Crystal & Symmetry & Functional & Result \\
\hline
cubic Ba₂GaIrO₆ & Fm-3m & HSE06 hybrid DFT & theoretical electronic band gap 1.07 eV \\
triclinic C₇H₇Cl₂NO₂S & P-1 & r²SCAN+rVV10 & theoretical smallest valence-to-conduction band separation at the same k-point 3.94 eV \\
monoclinic Na₃La₂TmTe₆ & C2/m & r²SCAN+rVV10 shifted to the HSE06 gap & index of refraction at 589 nm for light polarized perpendicular to the ab-plane 2.74; real part of the refractive index for E ∥ b at 589 nm 2.99; n (E ∥ a, λ = 589 nm) 2.99 \\
cubic VZn₆ & Fm-3m & r2SCAN meta-GGA & V 3d projected DOS at the Fermi level (states/eV per V atom) 1.76; Zn 3d projected DOS at the Fermi level (states/eV per Zn atom) 0.009 \\
tetragonal BaLaIn₂ & P4/mmm & r2SCAN meta-GGA & Ba 5d projected DOS at the Fermi level (states/eV per Ba atom) 0.49; La 5d projected DOS at the Fermi level (states/eV per La atom) 0.59; La 4f projected DOS at the Fermi level (states/eV per La atom) 0.065; In 5s projected DOS at the Fermi level (states/eV per In atom) 0.043; In 5p projected DOS at the Fermi level (states/eV per In atom) 0.41 \\
tetragonal MgNi₉Ge₂ & P4/mmm & r2SCAN meta-GGA & real dielectric function ε_1(633 nm) -12; imaginary part of the dielectric constant at a wavelength of 633 nm 27 \\
tetragonal Sr₂Pt₄CuP₃ & P-4m2 & r2SCAN meta-GGA & Sr 4d projected DOS at the Fermi level (states/eV per Sr atom) 0.29; Pt 5d projected DOS at the Fermi level (states/eV per Pt atom) 0.38; Cu 3d projected DOS at the Fermi level (states/eV per Cu atom) 0.13; P 3p projected DOS at the Fermi level (states/eV per P atom) 0.39 \\
orthorhombic Cs₃KOBr₂ & Immm & r²SCAN+rVV10 & volume 38.2 Å³ per atom \\
orthorhombic Sr₂PtGe₃ & Fmmm & r2SCAN meta-GGA & wavelength of the dip in reflectivity 720 nm; minimum reflectance of the dip 37 % \\
Ag2TeS3 & Cc & r2SCAN meta-GGA & E_hull 0.0 meV per atom; E_coh 2.90 eV/atom; calculated density 5.14 g/cm³; formation energy per atom including spin-orbit coupling -0.083 eV/atom \\
beta-HfNI & - & r²SCAN+rVV10 shifted to the HSE06 gap & n(E ⊥ c) at 589 nm 2.70; refractive index n_c at 589 nm 2.72 \\
orthorhombic MgRu₅Ga₆ & Immm & r2SCAN meta-GGA & theoretical electronic band gap 0.00 eV \\